Simulation summary

1. rhombohedral CaNiO<sub>3</sub> [R-3c], (11-20) face, t<sub>film</sub> = 5.3 Å: r2SCAN meta-GGA mean distance to the nearest neighbour 1.897 Å, distance between the film's outermost nuclei 4.582 Å, shortest distance between two atoms 1.744 Å
2. AgNCO [Cmcm], Na substituting for Ag, 12.5% Na: r2SCAN+D3(BJ) lattice constant a 3.725 Å, lattice constant b 10.68 Å, lattice constant c 5.946 Å, mean distance from the doped site to its 2 nearest neighbours 2.352 Å, change in volume per atom 0.611 %
3. orthorhombic TaMoSi [Pnma], (100) face, t<sub>film</sub> = 10.2 Å: DFT (PBEsol) surface energy 3.3 J/m2
4. InCdTiCl6 [P312], (11-20) surface, 6.6 Å film: PET-OMat-S (machine-learned potential) surface energy 0.1 J/m2